Simulation summary

r²SCAN run on CrFe5Pt (space group R3m) (remark: doubtful) finished: ΔH_f = 0.1 eV atom⁻¹
PET-OMAD-S (machine-learned potential) run on cubic MgTaCu4 (space group F-43m, cubic) finished: ΔH_f = 0.1 eV atom⁻¹
r²SCAN run on HfMgTi2Bi2 (space group I4mm) finished: ΔH_f = -0.2 eV atom⁻¹
PBEsol run on tetragonal Ca2Rh (space group I4/mcm, tetragonal) finished: ΔH_f = -0.3 eV atom⁻¹
r²SCAN run on trigonal TiPt2S6 (space group P-31m, trigonal) (remark: doubtful: it includes the strain energy of another functional's geometry) finished: ΔH_f = -0.8 eV atom⁻¹
PET-OMat-S (machine-learned potential) run on TiCoGe (space group P-62m) finished: ΔH_f = -0.6 eV atom⁻¹
vdW-DF-C09 run on rhombohedral RuCo2Ni2Si10 (space group R3m, rhombohedral) (remark: doubtful: it includes the strain energy of another functional's geometry) finished: ΔH_f = -0.4 eV atom⁻¹
PBEsol run on hexagonal PtHg5 (space group P-62m, hexagonal) finished: ΔH_f = 0.1 eV atom⁻¹
SCAN run on tetragonal PbZnS2 (space group I-42d, tetragonal) (remark: doubtful: it includes the strain energy of another functional's geometry) finished: ΔH_f = -0.6 eV atom⁻¹
vdW-DF-C09 run on monoclinic C6Br3F3 (space group C2/c, monoclinic) (remark: doubtful: it includes the strain energy of another functional's geometry) finished: ΔH_f = -0.5 eV atom⁻¹
rev-vdW-DF2 run on monoclinic MoPt3S8 (space group C2/m, monoclinic) finished: ΔH_f = -0.5 eV atom⁻¹
PBEsol run on hexagonal ordered Cd0.5Zn0.5S0.5Se0.5 (space group P63mc, hexagonal) finished: ΔH_f = -0.6 eV atom⁻¹
SOGGA run on monoclinic Mg8TiSi3Se16 (space group Pm, monoclinic) (remark: doubtful: it includes the strain energy of another functional's geometry) finished: ΔH_f = -0.9 eV atom⁻¹
optB88-vdW run on CdTeSe2 (space group C2/m) finished: ΔH_f = -0.2 eV atom⁻¹
LDA run on AuAsO4 (space group C2/c) (remark: doubtful: it includes the strain energy of another functional's geometry) finished: ΔH_f = -0.9 eV atom⁻¹
rMS-RPBEl run on tetragonal RuCu3Al4 (space group P4/mmm, tetragonal) (remark: doubtful: it includes the strain energy of another functional's geometry) finished: ΔH_f = -0.4 eV atom⁻¹
HSE06 run on rhombohedral LaYO3 (lanthanum yttrium oxide) (space group R3, rhombohedral) finished: ΔH_f = -3.6 eV atom⁻¹
r²SCAN run on monoclinic ScC2 (space group C2/c, monoclinic) finished: ΔH_f = -0.3 eV atom⁻¹
PBEsol run on rhombohedral CoNi3GeSi3 (space group R3, rhombohedral) finished: ΔH_f = -0.5 eV atom⁻¹
PBEsol run on monoclinic ordered CdS0.25Se0.5Te0.25 (space group P2/m, monoclinic) finished: ΔH_f = -0.4 eV atom⁻¹
TM run on trigonal Ti2Pt3S3Se7 (space group P3m1, trigonal) (remark: doubtful: it includes the strain energy of another functional's geometry) finished: ΔH_f = -0.7 eV atom⁻¹
SevenNet-l3i5 (machine-learned potential) run on tetragonal Rb2MgCl2Br2 (space group I4/mmm, tetragonal) finished: ΔH_f = -1.9 eV atom⁻¹
PET-OMat-S (machine-learned potential) run on tetragonal FeCo8 (space group I4/mmm, tetragonal) finished: ΔH_f = 0.0 eV atom⁻¹
AM05 run on hexagonal LaCu2Ga (space group P63/mmc, hexagonal) finished: ΔH_f = -0.3 eV atom⁻¹
rev-vdW-DF2 run on monoclinic AgNCO (space group Cm, monoclinic) finished: ΔH_f = 0.3 eV atom⁻¹
vdW-DF-C09 run on monoclinic CI3F3Si (space group C2/m, monoclinic) (remark: doubtful: it includes the strain energy of another functional's geometry) finished: ΔH_f = -1.2 eV atom⁻¹
SevenNet-l3i5 (machine-learned potential) run on cubic WCo2Al (space group Fm-3m, cubic) finished: ΔH_f = -0.3 eV atom⁻¹
optPBE-vdW run on VNbTaO6 (space group P42nm), spins ferromagnetic (remark: doubtful: it includes the strain energy of another functional's geometry) finished: ΔH_f = -2.8 eV atom⁻¹
r2SCAN+rVV10 run on trigonal ordered GeWS1.5Se2.5 (space group P3m1, trigonal) finished: ΔH_f = -0.3 eV atom⁻¹
r²SCAN run on orthorhombic Cs2YbBrCl3 (space group Cmme, orthorhombic) finished: ΔH_f = -2.5 eV atom⁻¹
LDA run on cubic Ba3InO (space group Pm-3m, cubic) finished: ΔH_f = -1.4 eV atom⁻¹
PBEsol run on cubic Sc3TiO (space group Pm-3m, cubic) (remark: not the ground state) finished: ΔH_f = -1.1 eV atom⁻¹